Computed values

- TiSn2S4Te2 (Cm): HSE06+D3(BJ) (remark: doubtful: the cell and its end members may not have kept one structure) alloy formation enthalpy from the C2/m parent compounds Ti3S4Te2 and Sn3S4Te2 46.88 meV atom⁻¹